First-principles data

At the r2SCAN with spin–orbit coupling level, CB electrons in Ge5Si11 (space group No. 1) (remark: The undoped crystal's own electrons and holes change the coefficient by 10 μV/K or more up to 10¹⁹ per cm³ at 900 K, and the second set's often at heavier doping and lower temperature too. Those values hang on the gap, and on giving electrons and holes the same relaxation time. r2SCAN usually makes a gap too narrow. HSE06 gives these bands a gap of 1.03 eV) shows a thermopower S with 1e+18 carriers/cm³ at 900 K of -189 uV/K, a thermopower S with 1e+19 carriers/cm³ at 900 K of -427 uV/K, a thermopower S with 1e+20 carriers/cm³ at 900 K of -256 uV/K and a thermopower S with 1e+21 carriers/cm³ at 900 K of -97 uV/K.